Simulation summary

DFT (r2SCAN) predicts that Zr6Ti4ZnAg (space group I4/mmm, No. 139) has a formation energy per atom of -0.02 eV atom⁻¹.
r2SCAN+D3(BJ) predicts that Hf2TiTe6 (space group P-3m1) has a cell volume per atom of 29.5 Å³/atom.
hybrid DFT (HSE06) predicts that AgCuMgSnTe4 (space group I-4) has a calculated Eg of 0.90 eV.
evGW@r2SCAN predicts that SrLa2S2F4 (space group I4/mmm) (+0.5% biaxial strain in the (001) plane) has a calculated Eg (direct) of 4.463 eV.
r2SCAN+rVV10 predicts that Sn2Ge3SeTe4 (space group R3m) (-2.4% biaxial strain in the (11-20) plane, other dimensions held) (remark: without LO-TO splitting) has a highest phonon wavenumber at q = 0 (without LO–TO splitting) of 181 cm⁻¹.
hybrid DFT (HSE06) predicts that KMgAgTe2 (space group I-4m2) has a calculated Eg (direct) of 2.327 eV.
mBJ gives Mg2AlNbO6 (space group Fm-3m) a median optical transition energy of 9.737 eV.
optB88-vdW predicts that α-TiPd has a wavenumber of the lowest-lying optical phonon at the Brillouin zone centre (negative if imaginary) of 77.79 cm⁻¹.
Stillinger-Weber (force field) predicts that Zn4SSeTe2 (space group P3m1, No. 156) has a C44 of 27.25 GPa, a Poisson's ratio (Hill) of 0.325, a polycrystalline longitudinal elastic wave velocity vl of 5.010 km/s, a transverse elastic wave velocity in the polycrystal of 2.554 km/s and a θD from the mean sound velocity of 291.6 K.
hybrid DFT (HSE06) predicts that Pb3Sn2SeTe4 (space group I4mm) (at 6 GPa) (remark: doubtful: the gap is so narrow that the bands may be crossed or inverted) has a calculated Eg (direct) of 0.065 eV.
In experiments on CaO (Fm-3m) at ambient pressure, the bulk modulus is 114 GPa (298 K, crystalline). AFQMC gives calcium oxide (CaO) (pressure: 4 GPa) an incompressibility of 128 GPa.
hybrid DFT (HSE06) predicts that InGa2AsSb2 (space group P3m1, No. 156) (under biaxial strain of -4.5% in the (10-10) plane, other dimensions fixed) (remark: without LO-TO splitting) has a highest phonon wavenumber at q = 0 (without LO–TO splitting) of 248 cm⁻¹.
rVV10 predicts that ScPd2Ag (space group P4/mmm, No. 123) (in the ScPd2Cu lattice) has an electronic DOS in a window of about ±0.2 eV centered on the Fermi energy of 0.412 states/eV per atom and an avg. Fermi velocity vF of 2.169 10⁵ m/s.
MS0 predicts that NbTiSiGe3 (space group C2) (remark: doubtful: it includes the strain energy of another functional's geometry) has a formation energy per atom of -0.41 eV atom⁻¹.
DD-PBE0+SOC gives BaPbLu4O8 (space group Amm2) (+3% biaxial strain in the (001) plane, other dimensions held) a calculated Eg (direct) of 4.385 eV.
SOGGA11 predicts that Al2BiSbO8 (space group Immm, No. 71) has a conduction-band effective mass of 0.27 m₀.
PBEsol+D3 gives GaAsSiTe (space group P3m1) (remark: doubtful: the gap is so narrow that the bands may be crossed or inverted) a calculated Eg of 0.12 eV.
DFT (r2SCAN) predicts that LiZnSeCl (space group R3m) has a cell volume per atom of 22.2 Å³/atom.
DFT (r2SCAN) gives CdHgZn6Se8 (space group P3m1) a cell volume per atom of 24.2 Å³/atom.
DFT-LDA gives Y4AgCd (space group P4/mmm, No. 123) a formation energy per atom of -0.21 eV atom⁻¹.
DFT (PBEsol) predicts that Mo2RuAl9 (space group P312, No. 149) has an incompressibility of 143 GPa.
MACE-MPA-0 (machine-learned potential) predicts that NbAuZn (space group Cmcm, No. 63) (remark: doubtful: it relaxed to a cell whose proportions differ from the given one's by over 8%) has a formation energy per atom of 0.00 eV atom⁻¹.
AM05 predicts that HfTiSi2C4 (space group P3m1, No. 156) has a cell volume per atom of 12.2 Å³/atom.
r2SCAN+D3(BJ)-ATM gives InGa2AlAs4 (space group Pmm2, No. 25) (+1.6% equibiaxial strain in (100)) a strain energy of 5.696 meV per atom and an avg. in-plane stress (+ = tension) of 2.348 GPa.